Calculated properties

Calculations on an F atom (no bond to the surface; accepting 3 H bonds from N) of reacted ClF3 (split into ClF2 (with no bond to the surface) and F (on N)) on β-Si3N4(0001) slab terminated by 6.0 NH2 and 6.0 NH per square nanometer of surface (θ = 0.67 nm⁻²) with PBEsol ΔSCF on r²SCAN+rVV10 geometries (remark: not checked against measurements; other products may be lower) yield a F 1s binding energy shift with respect to the mean F bonded to Cl in the free ClF3 molecule (3 atoms) of -5.50 eV.
Calculations on an In atom (with a share of the trapped electrons; neighbours O at 2.04, 2.10, 2.29 and 2.36 Å; nearest metal In at 2.66 Å; 2.27 Å from the defect) at an O vacancy (charge 0; the missing O was bonded to 3 In; nearest metals In at 1.5 Å, In at 2.3 Å, In at 2.8 Å, In at 3.8 Å and In at 3.9 Å) in amorphous oxide with a metal composition of In:Ga:Zn = 4:1:1 with LAK ΔSCF on r²SCAN geometries (remark: not checked against measurements; a learned potential made the glass; includes a lasting rearrangement of the glass) yield an In 3d core-level shift (CLS) from the mean In binding energy in the pristine film of 0.07 eV.
Calculations on the vacancy-P pair (V_Si–P_Si) in low quartz (SiO2) (net spin moment: 1 μB for charge 0, 0 μB for charge -1, metastable defect configuration for charge -1) with HISS (remark: this method missed its lab check) yield a transition level ε(0/−1) measured from the VBM of 5.15 eV and a transition level ε(0/−1) measured down from the CBM of 3.83 eV.
Calculations on the reaction Rh(C2H4)2(acac)* → Rh(C2H4)(acac)* + C2H4* on Rh(111) precovered with 11.4 Al per nm² (1.57 nm² cell, acac: acetylacetonate) with rev-vdW-DF2 (remark: this method missed its lab check on clean surfaces' barriers; the layer has a lower arrangement that the search missed; the barrier may be far too high, as the path may not begin at the reactant's lowest pose; the surface itself rearranges; the search may have missed a lower arrangement of the layer) yield an apparent activation barrier, referenced to the gas-phase reactant of -3.47 eV.
Calculations on the O-W pair (O_i–W_In) in bixbyite In2O3 (charge +1, C1 symmetry, local vibrational mode: the 2nd highest of 5) with PBEsol at r²SCAN's lattice (remark: its lab check passed, but had no case like this) yield a harmonic frequency of 715 1/cm.
Calculations on the aqueous half-reaction [Cu(NH3)4(H2O)]³⁺ + H2O + e⁻ ⇌ [Cu(NH3)4(H2O)2]²⁺ with ωB97M-V/SMD//B3LYP-D4 with no outer waters and a literature proton hydration energy (remark: this method missed its lab check; the method's mean absolute error on like measurements is 0.49 V) yield a standard reduction potential on the SHE scale of 2.58 V.
Calculations on the reaction BBr* + H* → HBr* + B* on W(110) with r²SCAN+rVV10//rev-vdW-DF2 (remark: not checked against measurements) yield a reaction energy at infinite separation of the adsorbed species of 1.83 eV.
Calculations on an In atom (bonded to 6 O; to 4 O without the defect; 2.80 Å from the defect) at interstitial H (charge +1; as a hydroxyl; nearest metals In at 2.6 Å, In at 2.8 Å, In at 2.8 Å, Ga at 3.3 Å and In at 3.6 Å) in amorphous oxide of In and Ga in the atomic ratio 2:1 with LAK on r²SCAN geometries (remark: such values missed their lab check, which had only other elements; a learned potential made the glass) yield a quadrupole coupling constant C_Q of ¹¹⁵In of -189 MHz.
With LAK on r²SCAN geometries, we obtain for an O atom (bonded to 4 Zn; 3.27 Å from the defect) at interstitial H (charge -1; as a hydroxyl; nearest metals Zn at 2.4 Å, Zn at 2.5 Å, Zn at 2.7 Å, Zn at 2.8 Å and In at 2.8 Å) in amorphous oxide of In and Zn in the atomic ratio 1:5 (remark: such values missed their lab check; a learned potential made the glass; it may ionize in a larger cell; metals trap two of the electrons, and in HSE06 such forms are almost never as stable as charge +1; includes a lasting rearrangement of the glass) a nuclear quadrupole coupling constant C_Q of ¹⁷O of 2.35 MHz.
With HSE06 on r²SCAN+rVV10 geometries, we obtain for Er-doped, O-deficient tetragonal ZrO2 (P42/nmc) with Er on 6.25% of cation sites and compensating vacancies on 1.56% of O sites (-2% biaxial strain relative to the polar phase's (001) plane, lowest-energy orientation for this phase, one Zr30Er2O63 SQS cell) (remark: the same calculation in r2SCAN+rVV10 missed its lab check) a ΔE relative to the polar Pca2_1 film of -7.1 meV per formula unit.
With HSE06 hybrid DFT, we obtain for a vanadium substitutional on Si adjacent to a Si-on-C antisite in 4H-SiC (4H, charge -1, spin 1, on quasi-cubic C and Si sites, C3v symmetry) a sum of C atomic spin populations of 0.13 electrons, a sum of Si atomic spin populations of 0.15 electrons and a sum of V atomic spin populations of 1.72 electrons.
With DD-PBE0 on HSE06 geometries, we obtain for the Li-Ca pair (Li_Ga–Ca_Ga) in hexagonal GaN (charge -2, spin 1/2, about Cs symmetry, nucleus: Ga with 4 N at 1.94 to 1.96 Å, 3.35 Å from the atom with the most spin) (remark: the isotropic part lacks core polarization) a ⁶⁹Ga isotropic hyperfine coupling of -6.20 MHz and an anisotropic part (A∥ − a_iso)/2 of the ⁶⁹Ga hyperfine interaction of 0.48 MHz.